Calculated properties

When Sn incorporated on the In sublattice (SnIn) in rhombohedral ordered In0.5Ga0.5As0.5Sb0.5 in No. 160 (1/7 substitution) is calculated with PBE, the lattice constant a is 4.401 Å, the lattice constant c is 21.68 Å, the mean distance from the doped site to its 4 nearest neighbours is 2.777 Å and the change in volume per atom is 0.786 %.